First-principles data

PET-MAD-S 1.6+D3(BJ) (machine-learned potential) gives monoclinic Ir2SeSF2 (No. 6) a highest zone-centre vibration of the computed cell of 417.6 cm⁻¹ and an energy of mixing from IrSF and IrSeF in the R3m structure of -1.611 meV/atom.
r²SCAN gives orthorhombic AuLuSrSTe2 (No. 63) a volume of 27.1 Å³ per atom.
DD-PBE0 gives rhombohedral CaCO3 (calcium carbonate) (No. 155) a calculated band gap of 8.93 eV.
r2SCAN+D3(BJ) predicts that post-perovskite magnesium metagermanate (No. 63) has an energy of formation of -2.27 eV per atom. Measurements on MgGeO3 (phase not stated) find a formation enthalpy of -1208.3 kJ/mol, or -2.5046 eV/atom (298 K).
optPBE-vdW gives rhombohedral Ga2In3As4Sb (No. 160) (at 1.5 GPa) a lowest optical phonon at the zone centre (negative if imaginary) of 25.25 cm⁻¹.
rev-vdW-DF2 gives BaSrSn2Te4 (P2/m) a hole mass (harmonic mean over directions) of 0.298 m_e.
PBEsol gives tetragonal InMoZr2 (No. 123) a volume of 19.8 Å³ per atom.
MACE-MPA-0 (machine-learned potential) predicts that CoRh4Al5 (P4/m) has a shear modulus (Hill average) of 105.6 GPa, a Young's modulus (Hill average) of 269.7 GPa, an elastic constant C11 of 338.3 GPa, an elastic constant C12 of 124.0 GPa, an elastic constant C13 of 140.6 GPa and an elastic constant C33 of 324.4 GPa.